DFT results

- orthorhombic Ni$_5$Ga$_3$Si$_2$ (space group Cmcm): DFT (r2SCAN) interband ε$_2$ at 3 eV 12, interband ε$_2$ at 5 eV 13
- hexagonal Ag$_2$ZnAl$_3$ (space group P6$_3$/mmc): DFT (r2SCAN) interband ε$_2$ at 3 eV 12, interband ε$_2$ at 5 eV 3.0
- monoclinic Ca$_2$AgAu (space group P2$_1$/m): DFT (r2SCAN) interband ε$_2$ at 0.5 eV 42, interband ε$_2$ at 0.75 eV 39, interband ε$_2$ at 1 eV 27, interband ε$_2$ at 1.25 eV 17, interband ε$_2$ at 1.5 eV 12, interband ε$_2$ at 2 eV 9.8
- Sc3NbRu4 (space group I4/mmm): DFT (r2SCAN) interband ε$_2$ at 3 eV 20, interband ε$_2$ at 5 eV 14
- MnPt6Al (space group P4/mmm): DFT (r2SCAN) interband ε$_2$ at 0.5 eV 37, interband ε$_2$ at 0.75 eV 43, interband ε$_2$ at 1 eV 35, interband ε$_2$ at 1.25 eV 29, interband ε$_2$ at 1.5 eV 25, interband ε$_2$ at 2 eV 26
- tetragonal Mg$_5$Rh$_4$Pt (space group P4/mmm): DFT (r2SCAN) interband ε$_2$ at 3 eV 8.0, interband ε$_2$ at 5 eV 5.8
- tetragonal Ti$_3$Mn$_2$Cu (space group P4/mmm): DFT (r2SCAN) interband ε$_2$ at 0.5 eV 57, interband ε$_2$ at 0.75 eV 40, interband ε$_2$ at 1 eV 26, interband ε$_2$ at 1.25 eV 22, interband ε$_2$ at 1.5 eV 18, interband ε$_2$ at 2 eV 13
- antiperovskite Ni$_3$PdN: DFT (r2SCAN) interband ε$_2$ at 0.5 eV 81, interband ε$_2$ at 0.75 eV 47, interband ε$_2$ at 1 eV 33, interband ε$_2$ at 1.25 eV 21, interband ε$_2$ at 1.5 eV 14, interband ε$_2$ at 2 eV 11